DFT results

According to LDA, cubic ScPdCuSn (space group F4̄3m) (remark: doubtful: it includes the strain energy of another functional's geometry) has a ΔEf of -0.65 eV per atom.
According to PBEsol, tetragonal LaNi₅Al₂ (space group I4/mmm) has a ΔEf of -0.38 eV per atom.